When a Ga atom (bonded to 5 O; 2.58 Å from the defect) at interstitial H (charge -1; as H on metal; nearest metals Ga at 1.5 Å, Ga at 2.6 Å, Ga at 2.6 Å, Ga at 2.7 Å and Ga at 3.4 Å) in non-crystalline Ga₂O₃ is calculated with LAK on r²SCAN geometries (remark: such values missed their lab check; a learned potential made the glass; usually not the lowest form at this charge), the quadrupole coupling C_Q of ⁷¹Ga is 18.8 MHz. When a Rh-on-Hf substitution (RhHf) in HZO (HfZrO₄) (space group No. 7) (polar orthorhombic phase, Hf and Zr in alternate (001) planes, charge -2, spin 1/2, about C1 symmetry, nucleus: O with 1 Hf at 2.13 Å, 1 Rh at 2.13 Å and 2 Zr at 2.15 to 2.22 Å, 2.13 Å from the atom with the most spin) is calculated with r²SCAN on HSE06 geometries, the quadrupole coupling eQVzz/h of ¹⁷O is -1.98 MHz and the net spin on the atom (in its Voronoi cell) is 0.003 electrons. We ran r²SCAN-D4//ωB97X-D3(BJ) on the gas-phase dissociation MgCp2(NH3) → MgCp2 + NH3 (remark: not checked against measurements) and found that its bond dissociation energy at 0 K is 0.36 eV. When a Zn atom (bonded to 4 O; 3.41 Å from the defect) at an O vacancy holding one H (charge -1; as H on metal; the missing O was bonded to 1 In and 2 Zn; nearest metals Zn at 1.9 Å, Zn at 2.0 Å, In at 2.4 Å, In at 2.7 Å and Zn at 2.8 Å) in amorphous In-Ga-Zn-O (In:Ga:Zn = 5:1:6) is calculated with LAK on r²SCAN geometries (remark: such values missed their lab check; a learned potential made the glass; metals trap two of the electrons, and in HSE06 such forms are almost never as stable as charge +1), the quadrupole coupling C_Q of ⁶⁷Zn is 21.7 MHz. When an O atom (bonded to 4 In at 2.11 to 2.53 Å) in amorphous indium-gallium oxide (2:1 In:Ga) (sample 4, generated by quenching, no defect introduced) is calculated with LAK on r²SCAN geometries (remark: such values missed their lab check; a learned potential made the glass), the quadrupole coupling C_Q of ¹⁷O is 2.52 MHz. We ran r²SCAN molecular dynamics on the recoil ejection of Ti(OH) from the surface of hydroxylated anatase TiO2(001), with 4.7 terminal OH per nm² (one trajectory at 0 K in a 1.28 nm² cell, Ti(OH) recoiling as a unit along the outward normal with 16.73 eV, with 4 Ti-O bonds to the surface and Ti 2.25 Å under the highest atom, departing fragment: kicked atoms with clinging ligands, less any broken away) and found that its rise of the departing fragment (at 89.22 fs) is 3.52 Å, its rise of the departing fragment (at 107.56 fs) is 4.01 Å and its rise of the departing fragment (at 124.94 fs) is 4.51 Å. When an added Mo atom in a-GeS₂ (mean of per-cell minimum-energy sites) is calculated with PBEsol on r²SCAN geometries (remark: not checked against measurements; a learned potential made the glass; the guest binds to a flaw of the glass in some cells; inside a band), the transition level above valence band (+4/+3) is -0.37 eV and the transition level above valence band (+3/0) is -0.16 eV. We ran DFT (r2SCAN) on an O atom (bonded to 1 In and 2 Ga; 3.26 Å from the defect) at an O vacancy holding one H (charge +1; as H on metal; the missing O was bonded to 3 Ga; nearest metals Ga at 1.8 Å, Ga at 2.0 Å, Ga at 2.1 Å, Ga at 3.1 Å and Ga at 3.6 Å) in amorphous indium-gallium oxide (1:5 In:Ga) (remark: such values missed their lab check; a learned potential made the glass) and found that its quadrupole coupling C_Q of ¹⁷O is 5.75 MHz and its field-gradient asymmetry η is 0.28. When an AbA–BcB–CaC–BcB–CaC–AbA-stacked 6-layer WSe₂ slab (sites labeled bottom to top, uppercase for anions and lowercase for cations) is calculated with rev-vdW-DF2 with spin-orbit coupling (remark: not checked against measurements), the share of the conduction band minimum on layer 5 from the bottom is 11 % and the share of the conduction band minimum on layer 6 from the bottom is 2 %. When the reaction AlH2(Me-amd)* → AlH(Me-amd)* + H* on Al/Cu-terminated η2-CuAl(001) (axes b < c < a) (Me-amd: N,N'-dimethylacetamidinate) is calculated with harmonic transition-state theory on rev-vdW-DF2 (remark: this method missed its lab check on barriers; the barrier may be too low, as DFT didn't follow the whole path), the log10 of the forward rate constant in s⁻¹ (200 °C) is 7.5, the log10 of the forward rate constant in s⁻¹ (300 °C) is 8.5, the log10 of the forward rate constant in s⁻¹ (400 °C) is 9.2, the log10 of the backward rate constant in s⁻¹ (300 °C, per site at unit coverages) is 6.3 and the log10 of the reaction probability per collision from the gas (300 °C) is 0.0. We ran LAK on r²SCAN geometries on an In atom (bonded to 6 O; 3.71 Å from the defect) at an O vacancy (charge 0; the missing O was bonded to 1 In and 2 Ga; nearest metals In at 1.6 Å, Ga at 1.8 Å, Ga at 2.1 Å, In at 2.9 Å and In at 3.6 Å) in amorphous In-Ga-Zn-O (In:Ga:Zn = 2:3:1) (remark: such values missed their lab check, which had only other elements; a learned potential made the glass) and found that its quadrupole coupling C_Q of ¹¹⁵In is -179 MHz. When Zn randomly substituted for Cu in copper (Cu) (space group No. 225) (N_defects/N_sites = 5.8/100) is calculated with DFT-PBEsol, the typical distance from Zn to the nearest Zn is 3.25 Å, the typical distance from Zn to the nearest Cu is 2.52 Å and the typical distance from Cu to the nearest Cu is 2.51 Å. We ran DFT-PBEsol on the band of the antisymmetric C-H stretch of CH3 bonded to Si (4 modes per cell) at the reacting site after the step SiMe3Cl → SiMe3* + Cl* on bare TiN(100) (1.2 nm² cell) (remark: not checked against measurements; the product may have lower forms) and found that its infrared intensity (per cell, field normal to the surface) is 3.1 km/mol. We ran harmonic transition-state theory on RPBE//rev-vdW-DF2 on Al(C₂H₅)(CH₃)(ads) → Al(CH₃)(ads) + C₂H₅(ads) on Al-terminated ZrAl3-type ZrAl₃(110) and found that its log10 of the forward rate constant in s⁻¹ (200 °C) is 12.1, its log10 of the forward rate constant in s⁻¹ (300 °C) is 12.1, its log10 of the forward rate constant in s⁻¹ (400 °C) is 12.1 and its log10 of the backward rate constant in s⁻¹ (300 °C, per site at unit coverages) is 9.4. We ran hybrid DFT (HSE06) on Cl on C's site next to a vacancy of Si in 4H-SiC (space group P63mc) (on the hexagonal site of C and the quasi-cubic site of Si, net spin 2 μB at charge +1 and 1 μB at charge 0) (remark: the spin is unsure) and found that its mass-weighted displacement ΔQ between the charge states (+1/0) is 0.83 amu^½ Å and its largest displacement of an atom between the charge states (+1/0) is 0.06 Å. When an O-vacancy center plus extra H in the near-interface region of the Al₂O₃/Ge(001) structure (0.4 Å deep in a-Al₂O₃ from interface 1 (top (001) surface of Ge)) is calculated with DFT (r2SCAN) (remark: one site in one model; includes a wider rearrangement of the stack; not checked against measurements), the binding energy (positive if bound) relative to a free H atom (Fermi level at the VBM of Ge) is 3.35 eV, the binding energy (positive if bound) relative to a free H atom (Fermi level at mid-gap of Ge) is 3.22 eV and the binding energy (positive if bound) relative to a free H atom (Fermi level at the CBM of Ge) is 3.09 eV.